ScLaRu2O6 (C2/m)
functional: LDA
N(E) within ~0.2 eV of E_F: 0.499 states/eV per atom

CuIrNi (Imma), 4.5 GPa
functional: HSE03
N(E) within ~0.2 eV of E_F: 0.408 states/eV per atom
near-E_F spin polarization: -42.11 %
largest local spin magnetic moment μ_spin: 0.958 μ_B

Co2Pd3 (Cmmm)
functional: PBEsol+SOC
N(E) within ~0.2 eV of E_F: 1.038 states/eV per atom
largest local spin magnetic moment μ_spin: 1.930 μ_B
maximum magnitude of the site-projected orbital moment: 0.088 μ_B

AuHfZn4 (P6/mmm), uniaxial ε_[0001] = -2.4%, ε_⊥ = 0
functional: TPSS
N(E) within ~0.2 eV of E_F: 0.348 states/eV per atom

MnAu2Ag6 (P-1)
functional: r²SCAN
N(E) within ~0.2 eV of E_F: 0.308 states/eV per atom
near-E_F spin polarization: -12.26 %
largest local spin magnetic moment μ_spin: 4.277 μ_B

D022 niobium trialuminide, [100], [001] shear strain component = +2.25%
functional: MGGAC
N(E) within ~0.2 eV of E_F: 0.148 states/eV per atom

MnOsSi2 (P2_1), 12 GPa
functional: mTASK
N(E) within ~0.2 eV of E_F: 0.199 states/eV per atom
near-E_F spin polarization: -71.87 %
largest local spin magnetic moment μ_spin: 3.051 μ_B

Au2CoSn (P4/mmm)
functional: optB88-vdW+SOC
N(E) within ~0.2 eV of E_F: 1.252 states/eV per atom
largest local spin magnetic moment μ_spin: 1.485 μ_B
maximum magnitude of the site-projected orbital moment: 0.211 μ_B

cubic CuLaO3
functional: HSE
N(E) within ~0.2 eV of E_F: 0.175 states/eV per atom

HgPbSe2 (Amm2), 4 GPa
functional: LDA
N(E) within ~0.2 eV of E_F: 0.309 states/eV per atom
average Fermi velocity: 4.654 10⁵ m/s

CSiTiW (R3m)
functional: SOGGA11
N(E) within ~0.2 eV of E_F: 0.697 states/eV per atom
average Fermi velocity: 3.410 10⁵ m/s

NiPt4RuSi4 (Amm2)
functional: r2SCAN+SOC
N(E) within ~0.2 eV of E_F: 0.451 states/eV per atom

BaBi4Cu2 (Cmmm)
functional: TM
N(E) within ~0.2 eV of E_F: 0.489 states/eV per atom

Co2Ru3 (I4/mmm), uniaxial strain ε = +2.4% along [001]
functional: GGA-PBEsol
N(E) within ~0.2 eV of E_F: 1.312 states/eV per atom
near-E_F spin polarization: -7.38 %
largest local spin magnetic moment μ_spin: 1.197 μ_B
magnetocrystalline anisotropy per atom (positive favours an easy axis over an easy plane): -0.008 meV per atom
magnetocrystalline anisotropy energy density (positive for an easy axis): -0.104 MJ/m³
atomic orbital magnetic moment (most magnetic element): 0.050 μ_B

Al6CuPt (P4/mmm), 3 GPa
functional: r²SCAN
N(E) within ~0.2 eV of E_F: 0.337 states/eV per atom

CoScSi2Zr (C2/m)
functional: r²SCAN
N(E) within ~0.2 eV of E_F: 0.502 states/eV per atom

MoO6V2 (P-31m)
functional: revTPSS
N(E) within ~0.2 eV of E_F: 0.299 states/eV per atom
near-E_F spin polarization: 88.99 %
largest local spin magnetic moment μ_spin: 1.392 μ_B

CGe2Si5 (P3m1), 6 GPa
functional: GGA-PBEsol
N(E) within ~0.2 eV of E_F: 0.141 states/eV per atom

Sc2Mg3Ge (Pm), on the lattice of Sc2Pb3Ge
functional: MGGAC
N(E) within ~0.2 eV of E_F: 0.388 states/eV per atom

TaWNiAl (F-43m)
functional: r2SCAN+rVV10
N(E) within ~0.2 eV of E_F: 0.620 states/eV per atom
average Fermi velocity: 2.039 10⁵ m/s

Mo2Si (I4/mcm)
functional: LDA
N(E) within ~0.2 eV of E_F: 0.762 states/eV per atom

BaBi2CdZn (Cmc2_1)
functional: GGA-PBEsol
N(E) within ~0.2 eV of E_F: 0.261 states/eV per atom

Cu4MgTa (F-43m), ε_biax = +1.5% in the (001) plane, all other strains zero
functional: SCAN+rVV10
N(E) within ~0.2 eV of E_F: 0.617 states/eV per atom

ScSe3Si (Cmc2_1)
functional: r2SCAN+rVV10
N(E) within ~0.2 eV of E_F: 0.184 states/eV per atom

Ga2O2ScY5 (Amm2), [010], [100] shear strain component = +1.5%
functional: GGA-PBEsol
N(E) within ~0.2 eV of E_F: 0.726 states/eV per atom
strain energy: 0.755 meV per atom
τ: 0.814 GPa

HfNbSnS6 (Cm)
functional: HSE06+D3(BJ)
N(E) within ~0.2 eV of E_F: 0.173 states/eV per atom

RhCu7 (Fm-3m)
functional: GGA-PBEsol
N(E) within ~0.2 eV of E_F: 0.460 states/eV per atom
G_H: 57.51 GPa
polycrystalline Young's modulus (Hill): 155.9 GPa
elastic modulus C11: 217.7 GPa
elastic modulus C12: 160.0 GPa
elastic modulus C44: 90.99 GPa

CuMnZn6 (P4/mmm), ε_biax = +3% in the (001) plane, all other strains zero
functional: OFR2
N(E) within ~0.2 eV of E_F: 0.320 states/eV per atom
near-E_F spin polarization: -24.63 %
largest local spin magnetic moment μ_spin: 3.338 μ_B

Al2TaZn (I4/mmm)
functional: MS2
N(E) within ~0.2 eV of E_F: 0.393 states/eV per atom
average Fermi velocity: 4.907 10⁵ m/s

CMo2P2Sr2 (C2/m)
functional: MGGAC
N(E) within ~0.2 eV of E_F: 0.635 states/eV per atom

Al2CuIr (Cmme), uniaxial strain ε = -1.6% along [010]
functional: r²SCAN
N(E) within ~0.2 eV of E_F: 0.079 states/eV per atom
strain energy: 3.348 meV per atom
applied uniaxial stress (σ > 0 for tension): -5.080 GPa

Mo4Ru5Al (P4/mmm)
functional: GGA-PBEsol
N(E) within ~0.2 eV of E_F: 0.947 states/eV per atom